Crystal; Symmetry; Case; Theory; Remark; Result
Ga₂PdPt₃Y₂; P3m1; neutral Pt vacancy (next to 3 Ga, 4 Pt and 4 Y), supercell size: 32 atoms; r2SCAN; -; density of states within about 0.4 eV of the Fermi level 0.485 states/eV per atom
Al₂FeRu; Fm-3m; Ge-on-Al substitution, site fraction 1/16; MS-B86bl; doubtful: the cells may differ in a second way, such as a distortion that only some of them made, so their differences needn't come from the stated change; "density of states within about 0.4 eV of the Fermi level 0.385 states/eV per atom; spin polarisation near the Fermi level -24.16 %; net spin moment of the cell 7.96 μB; largest spin moment on one atom 1.979 μB"
W2Ir3Co3; P-6m2; -; PBEsol; -; "density of states within about 0.4 eV of the Fermi level 0.746 states/eV per atom; spin polarisation near the Fermi level 3.47 %; largest spin moment on one atom 0.521 μB"
ordered Mg₂IrGe₀.₅Si₀.₅; P-6m2; As-on-Ge substitution, site fraction 1/4; HSEsol; -; density of states within about 0.4 eV of the Fermi level 0.163 states/eV per atom